| Crystal | Space group | Case | Functional | Remark | Quadrupole coupling eQVzz/h of ¹⁴N [MHz] | Field-gradient asymmetry η |
|---|---|---|---|---|---|---|
| β-Si3N4 | P63/m | C on N's site next to C on Si's site, charge 0, spin 1/2, on the N site with 3 Si at a mean 1.73 Å, about Cs symmetry, nucleus: N with 1 C at 1.53 Å and 2 Si at 1.77 Å, 2.51 Å from the atom with the most spin, mean of 2 alike | DFT-HSE06 | the sign means little, as η is near 1 | -4.03 | 0.94 |